DFT results

compound, space group, case, lab value, theory, result
Si2Ta3Ti, P2_1/m, (210)-oriented surface, -, DFT-r2SCAN, surface energy γ 2.43 J/m²
Al4Cu9Sr, I4/mcm, (001)-oriented surface, -, DFT-r2SCAN, work function φ 3.44 eV
Ir2Mn, Cm, -, -, DFT-r2SCAN, ρ 17.36 g/cm^3; energy above the lowest-energy combination of other phases 46 meV atom⁻¹; cohesive energy per atom 6.10 eV per atom; electronic DOS g(EF) 0.64 per eV per atom
LiS6Se2TaW3, P6_3/mmc, -, -, DFT-r2SCAN, compression modulus 53 GPa
O7Ta2Zn2, C2/c, -, -, r2SCANh, magnetic moment 0.00 μB/atom
K2Sc6S9, P-31m, -, -, DFT-r2SCAN, compression modulus 41 GPa
C3Mo2Tc2, P-6m2, (10-11)-oriented surface, -, DFT-r2SCAN, surface energy γ 3.25 J/m²
Ge3Ti4, I-43d, (211)-oriented surface, -, DFT-r2SCAN, surface energy γ 1.95 J/m²
nickel selenite, Pnma, -, -, r2SCAN+U+rVV10, ρ 5.67 g/cm^3; energy above the lowest-energy combination of other phases -41 meV atom⁻¹
IrOs, P4/mmm, -, -, DFT-r2SCAN, atomic volume 14.1 A^3/atom
F2O5Sc2Sr3, I4/mmm, -, -, DFT-HSE06, magnetic moment 0.00 μB/atom
Al12Ga, R-3m, (0001)-oriented surface, -, DFT-r2SCAN, E_ads(F) from r2SCAN -1.34 eV
L12 Mn3Sb, Pm-3m, -, -, DFT-r2SCAN, magnetic moment 0.80 μB/atom
calcite-type GaBO3, R-3c, -, -, "HSE06 with spin-orbit coupling where it matters, over all directions", effective mass of electrons 0.59 m_e
Ag2GeSe2S, Cmc21, -, -, r2SCAN+rVV10, magnetic moment 0.00 μB/atom
Fe3Ir, Fm-3m, -, -, DFT-r2SCAN, compression modulus 222 GPa
CaMn6Sn6, P6/mmm, -, -, DFT-r2SCAN, shear modulus μ 47 GPa; modulus of elasticity in tension 111 GPa
AlAsGeO6, Pc, -, -, r2SCAN+rVV10, ρ 5.63 g/cm^3; energy above the lowest-energy combination of other phases 57 meV atom⁻¹; cohesive energy per atom 5.18 eV per atom
Cl13KPb3Sr3, R3, -, -, "an optimally tuned hybrid (PBE-based, with a spin-orbit correction)", "offset of the lowest direct gap above the band gap, calculated with the optimally tuned hybrid 0.01 eV"
MnHfO3, R3c, -, -, r2SCANh, magnetic moment 0.00 μB/atom
AlMg12Sc5, P31m, hydrogen in an interstitial position, -, DFT-r2SCAN, single-atom hydrogen binding energy in the host 0.99 eV; ΔV on adding one H atom 2.4 Å^3; ΔM_tot of the cell on adding one H atom 0.64 μB
O4ScY, Cm, -, -, DFT-HSE06, calculated direct band gap 5.60 eV; bandgap calculated with spin–orbit coupling (SOC) 5.47 eV
Sr2Mg12Mn4Rh9Pd8, R3m, -, -, r2SCAN+rVV10, ρ 7.15 g/cm^3; energy above the lowest-energy combination of other phases 56 meV atom⁻¹; cohesive energy per atom 4.15 eV per atom; electronic DOS g(EF) 0.38 per eV per atom
As2IrLaNi, P4/nmm, -, -, DFT-r2SCAN, ρ 10.20 g/cm^3; energy above the lowest-energy combination of other phases 10 meV atom⁻¹; cohesive energy per atom 5.19 eV per atom; electronic DOS g(EF) 0.28 per eV per atom
Mn2Co3Si8, P4/mmm, -, -, DFT-r2SCAN, atomic volume 11.8 A^3/atom
C4OSrZr4, P4/nmm, -, -, DFT-r2SCAN, ρ 6.20 g/cm^3; energy above the lowest-energy combination of other phases 93 meV atom⁻¹; cohesive energy per atom 7.09 eV per atom; electronic DOS g(EF) 0.11 per eV per atom
FeO3Sb, R-3, -, -, r2SCAN+U, shear modulus μ 21 GPa; modulus of elasticity in tension 51 GPa
Ba4Cs2Ge6N17Sc22, I4/mmm, -, -, DFT-r2SCAN, atomic volume 17.8 A^3/atom
Al3AsP2, Imm2, -, -, r2SCAN+rVV10, atomic volume 21.1 A^3/atom
Ca3PbSe4, P2/c, -, -, DFT-HSE06, calculated Eg 3.21 eV
ilmenite-type ZnSiO3, R-3, -, "ZnSiO3 (phase not stated): formation enthalpy = -1260 kJ/mol, or -2.612 eV/atom (298 K)", DFT-HSE06, formation energy from the elements -2.26 eV per atom
ordered WSe1.5S0.5, Pnma, -, -, DFT-HSE06, calculated direct band gap 1.90 eV; bandgap calculated with spin–orbit coupling (SOC) 1.61 eV